Simulation summary

r2SCAN+rVV10 with HSE06 band edges predicts that a Cd antisite on the Hg site (CdHg) in CdHgMg2Se4 (I-42m) (at the defect's most favorable μ limit) has a defect formation enthalpy with the Fermi energy at midgap of -0.09 eV.

r²SCAN gives a small hole polaron in MgTe2O5 (Pbcn) (remark: no self-trapped carrier was found) an energy gain upon self-trapping of 0.00 eV.

r²SCAN gives a Sc5S7(010) slab (C2/m) (outermost layer Sc5S7, subsurface Sc5S7) a work function Φ of 3.99 eV.

HSE gives C on Si's site next to interstitial O in zinc-blende SiGe (F-43m) (an ordered alloy) (remark: C_Si–O_i(0) can rearrange into a lower defect; C_Si(0) can rearrange into a lower defect) a pairing energy (energy cost of separating the pair) for C_Si^{×} + O_i^{×} -> (C_Si-O_i)^{×} of 0.46 eV.